crystal  case  method  remark  result
amorphous In$_2$O$_3$  O atom (neighbours In at 2.15 Å (which has 5 O), In at 2.16 Å (5 O), In at 2.27 Å (4 O), In at 2.33 Å (6 O); 2.94 Å from the defect) at an O vacancy (charge 0; the missing O was bonded to 3 In; nearest metals In at 1.9 Å, In at 2.0 Å, In at 2.3 Å, In at 2.5 Å and In at 3.4 Å)  DFT (r2SCAN)  such values missed their lab check; a learned potential made the glass; it may ionize in a larger cell; includes a lasting rearrangement of the glass  ¹⁷O NMR quadrupolar coupling parameter C_Q -1.86 MHz; asymmetry η$_Q$ of the quadrupole coupling tensor 0.27
gallium zinc oxide (amorphous, 5 Ga per 1 Zn)  O atom (bonded to 2 Ga and 1 Zn; 3.28 Å from the defect) at an O vacancy (charge 0; the missing O was bonded to 3 Ga; nearest metals Ga at 1.4 Å, Ga at 1.6 Å, Ga at 2.6 Å, Ga at 3.3 Å and Ga at 3.3 Å)  HSE06 on r²SCAN geometries  such values missed their lab check; a learned potential made the glass; includes a lasting rearrangement of the glass  ¹⁷O NMR quadrupolar coupling parameter C_Q 5.50 MHz
amorphous In-Ga oxide (In:Ga = 2:1)  O atom (bonded to 4 In at 2.16 to 2.23 Å), defect-free, quenched sample 8  r²SCAN with semicore states  such values missed their lab check; a learned potential made the glass  ¹⁷O NMR quadrupolar coupling parameter C_Q -3.67 MHz
indium zinc oxide (amorphous, 5 In per 1 Zn)  O atom (bonded to 4 In; 3.35 Å from the defect) (the lower in coupling of 2 such) at an O vacancy with one H 3.7 Å away (charge -1; as H on metal; the missing O was bonded to 3 In; the metals nearest to the vacant site are In at 1.9 Å, In at 2.0 Å, In at 2.4 Å, In at 2.7 Å and Zn at 4.0 Å)  LAK on r²SCAN geometries  such values missed their lab check; a learned potential made the glass; the structure isn't a minimum in HSE06; it may ionize in a larger cell; metals trap two of the electrons, and in HSE06 such forms are almost never as stable as charge +1  ¹⁷O NMR quadrupolar coupling parameter C_Q 1.25 MHz